crystal & symmetry & system & lab value & theory & remark & result \\
\hline
HfZr3S8 & P-4m2, no. 115 & - & - & revPBE & - & harmonic average of the effective mass of holes over crystal directions 0.415 m₀ \\
SnSiO4 & Cc, no. 9 & - & - & PBE+D3(BJ) & doubtful & harmonic average of the effective mass of holes over crystal directions 5.748 m₀ \\
Zn4GeSiO8 & P3m1 & - & - & r2SCAN & - & harmonic average of the effective mass of holes over crystal directions 1.347 m₀ \\
CdZnSeTe & Pm, no. 6 & +2% biaxial strain in the (001) plane, other dimensions held & - & PBE & - & harmonic average of the effective mass of holes over crystal directions 0.162 m₀; average in-plane normal stress (+ tensile, − compressive) 1.805 GPa \\
BaPbSr2Hf4O12 & I4/mmm, no. 139 & +0.5% biaxial strain in the (001) plane & - & PBE & doubtful & harmonic average of the effective mass of holes over crystal directions 1.437 m₀ \\
Cd5Zn3Te8 & Cm, no. 8 & - & - & PBE & - & harmonic average of the effective mass of holes over crystal directions 0.157 m₀ \\
In2GaAl3N6 & Cm, no. 8 & +2.4% uniaxial strain along [100], other dimensions held & - & PBEsol & doubtful & harmonic average of the effective mass of holes over crystal directions 0.542 m₀ \\
ZrI4 & P2/c, no. 13 & at 6 GPa & - & LDA & - & harmonic average of the effective mass of holes over crystal directions 0.383 m₀ \\
1T-SnSe2 & - & - & - & PBE+D3(BJ) & - & harmonic average of the effective mass of holes over crystal directions 0.506 m₀ \\
cotunnite-type CaH2 & Pnma & -2.4% biaxial strain in the (010) plane, other dimensions held & - & PBE & doubtful & harmonic average of the effective mass of holes over crystal directions 2.582 m₀ \\
Al2AsSb & P-4m2, no. 115 & - & - & LDA & - & harmonic average of the effective mass of holes over crystal directions 0.177 m₀ \\
Y3In2Al2GaN8 & Cm & +2.4% uniaxial strain along [100] & - & LDA & - & harmonic average of the effective mass of holes over crystal directions 1.142 m₀ \\
Mg3MnO4 & Pm-3m, no. 221 & -2% biaxial strain in the (001) plane & - & PBEsol & doubtful & harmonic average of the effective mass of holes over crystal directions 1.292 m₀; energy difference ΔE with respect to the unstrained lattice 7.937 meV/atom \\
AlGaB2As4 & P-42m, no. 111 & - & - & PBEsol & - & harmonic average of the effective mass of holes over crystal directions 0.198 m₀; shear modulus (VRH average) 63.83 GPa; isotropic Young's modulus in the Voigt–Reuss–Hill (VRH) scheme 156.7 GPa; single-crystal elastic constant C11 149.5 GPa; single-crystal elastic constant C12 66.26 GPa \\
CaSrSn2O6 & Fm-3m, no. 225 & - & - & PBEsol & doubtful & harmonic average of the effective mass of holes over crystal directions 0.985 m₀ \\
hexagonal CsMgCl3 & - & +1.5% uniaxial strain along [0001] & - & PBEsol & - & harmonic average of the effective mass of holes over crystal directions 2.314 m₀ \\
GeHf3O8 & C2 & +2.25% shear strain between [001] and [010] & - & PBEsol & doubtful & harmonic average of the effective mass of holes over crystal directions 1.903 m₀ \\
Hf2SnSiO8 & I-4m2 & +3% biaxial strain in the (001) plane & - & PBE & doubtful & harmonic average of the effective mass of holes over crystal directions 3.167 m₀ \\
Na6TaNbO16 & C2, no. 5 & - & - & PBE & doubtful & harmonic average of the effective mass of holes over crystal directions 5.834 m₀ \\
AlVO4 & P63mc, no. 186 & - & - & PBEsol & doubtful & harmonic average of the effective mass of holes over crystal directions 1.971 m₀ \\
GaAl4BN6 & Cm, no. 8 & at 6 GPa & - & PBE+D3 & - & harmonic average of the effective mass of holes over crystal directions 0.821 m₀ \\
Pb3Hf2S7 & I4/mmm, no. 139 & - & - & r2SCAN & - & harmonic average of the effective mass of holes over crystal directions 0.872 m₀ \\
Li4PtPdF12 & R-3m, no. 166 & - & - & PBE & doubtful & harmonic average of the effective mass of holes over crystal directions 7.569 m₀ \\
anatase TiO2 & I41/amd & -1% biaxial strain in the (110) plane & unstrained TiO2 (anatase, I41/amd): hole mass 0.8 m_e & r2SCAN+rVV10 & doubtful & harmonic average of the effective mass of holes over crystal directions 1.429 m₀ \\